DFT results

According to r²SCAN, an O atom (bonded to 4 In; 3.94 Å from the defect) at interstitial H (charge -1; as H on metal; nearest metals Ga at 1.6 Å, Zn at 2.0 Å, Ga at 2.8 Å, In at 3.0 Å and Ga at 3.3 Å) in amorphous InGaZnO4 (remark: not checked against measurements; a learned potential made the glass; usually not the lowest form at this charge; includes a lasting rearrangement of the glass; without the cell's charged background, about 0.2 eV higher per unit of positive charge; with the core hole its sign may differ) has an initial-state oxygen 1s core-electron binding energy minus its mean value in the film without defects of 0.35 eV and an initial-state O 1s core-level binding energy shift relative to the same atom in the defect-free structure of -0.06 eV.